Computed values

Ga4Se3S [Cm], Cm configuration, 44% heteroatomic pairs by TM (remark: doubtful: it includes the strain energy of another functional's geometry) -> relative energy taking the Cm atomic ordering with 39% unlike-species pairs as zero -1.418 meV/atom